Computed values

When the (11-20) surface of ZrV3C4 in R-3m (6.0 Å film) is calculated with r2SCAN, the surface energy σ is 2.9 J/m^2.
When the (001) face of BaLa2SnO6 (barium lanthanum tin oxide) in P21/c, No. 14 (slab thickness = 4.4 Å) is calculated with SevenNet-0 (machine-learned potential), the surface energy σ is 1.1 J/m^2.
We ran rSCAN on GaAl2AsSb2(010) in Cm, No. 8 (slab thickness = 4.2 Å) (remark: doubtful: it includes the strain energy of another functional's geometry) and found that its surface energy σ is 0.5 J/m^2.
When the (100) face of Zr-In-Al compound ZrIn2Al in I4/mmm, No. 139 (slab thickness = 10.3 Å) is calculated with SCAN+rVV10 (remark: doubtful: it includes the strain energy of another functional's geometry), the surface energy σ is 1.5 J/m^2.
We ran PET-OMat-S (machine-learned potential) on the (001) surface of TaV2N in C2/m (11.2 Å film) and found that its surface energy σ is 3.3 J/m^2.
We ran WC on the (100) face of RbCaCl3 (rubidium calcium chloride) in P4/mbm, No. 127 (slab thickness = 7.4 Å) and found that its surface energy σ is 0.3 J/m^2.
We ran r2SCAN on the (100) surface of CaPtGe in Imm2 (10.8 Å film) and found that its surface energy σ is 1.1 J/m^2.
We ran HSE06 on the (100) face of Co-Cu compound Co2Cu5 in C2/m, No. 12 (slab thickness = 8.2 Å) (remark: doubtful: it includes the strain energy of another functional's geometry) and found that its surface energy σ is 1.4 J/m^2.
We ran PBEsol on Ce4N2Se3(010) in C2/c, No. 15 (slab thickness = 9.9 Å) and found that its surface energy σ is 0.9 J/m^2.
When the (100) surface of Rb4IrO4 in I4/m (4.1 Å film) is calculated with PBEsol (remark: not the ground state), the surface energy σ is 0.4 J/m^2.
When the (001) face of TiTaSb (titanium tantalum antimonide) in I4/mmm, No. 139 (slab thickness = 14.3 Å) is calculated with r2SCAN, the surface energy σ is 0.8 J/m^2.
We ran HISS+SOC on the (10-11) face of WN2 (tungsten nitride) in P6422, No. 181 (slab thickness = 11.9 Å) (remark: doubtful: it includes the strain energy of another functional's geometry) and found that its surface energy σ is 1.8 J/m^2.
When Ba2PN3(001) in P-1, No. 2 (slab thickness = 6.3 Å) is calculated with r2SCAN+D3(BJ)-ATM+SOC (remark: doubtful: it includes the strain energy of another functional's geometry), the surface energy σ is 0.9 J/m^2.
We ran r2SCAN on the (010) face of Fe2Hf3Si4 (iron hafnium silicide) in C2/m, No. 12 (slab thickness = 3.9 Å) (remark: doubtful: the reference from which the result counts may be unsound) and found that its surface energy σ is 1.9 J/m^2.
We ran HSE06 on the (110) face of Ir-Rh-Ni compound Ir4Rh5Ni in P4/mmm, No. 123 (slab thickness = 3.8 Å) (remark: doubtful: it includes the strain energy of another functional's geometry) and found that its surface energy σ is 2.7 J/m^2.
When the (100) surface of MnFe2Ni3 in C2/m (11.1 Å film) is calculated with PBEsol (remark: doubtful: the cells may be in different spin or electronic states, so their differences needn't come from the stated change), the surface energy σ is 3.0 J/m^2.